Calculated properties

| Formula | Symmetry | Case | Theory | Remark | Initial-state La 3d core-level binding energy shift relative to the pristine crystal for an atom 2.8 Å from the defect center [eV] | Initial-state chemical shift of the La 3d binding energy with respect to the defect-free host, averaged over 2 atoms located 3.1 Å from the center of the defect [eV] | Initial-state chemical shift of the La 3d binding energy with respect to the defect-free host, averaged over 3 atoms located 3.9 Å from the center of the defect [eV] | Initial-state chemical shift of the La 3d binding energy with respect to the defect-free host, averaged over 2 atoms located 4.0 Å from the center of the defect [eV] | Initial-state chemical shift of the La 3d binding energy with respect to the defect-free host, averaged over 2 atoms located 5.6 Å from the center of the defect [eV] |
|---|---|---|---|---|---|---|---|---|---|
| hexagonal lanthanum sesquioxide | P-3m1 | silicon–vacancy complex (SiLa–VO), charge +1, on the O site with 4 La at 2.37 to 2.45 Å | r2SCAN | such values missed their lab check, which had only other elements | 0.09 | 0.20 | 0.16 | 0.28 | -0.27 |